Simulation summary

r2SCAN gives rhombohedral Y2Rh3Al (R-3m) a calculated band gap of 0.00 eV.
HSE06 predicts that Nb2V3Fe (R-3m) (+3% biaxial strain in the (0001) plane, other dimensions held) has a lowest optical phonon at the zone centre (negative if imaginary) of 106.8 cm⁻¹.
r2SCAN gives Sr2ZrPdO6 (Fm-3m) (remark: doubtful) a mean electron effective mass of 0.39 m_e.
r2SCAN predicts that tetragonal CaAl2Se4 (I422) has a lattice constant a of 7.586 Å, a lattice constant c of 6.173 Å, a density of 3.832 g/cm³ and a mean distance to the nearest neighbour of 2.512 Å.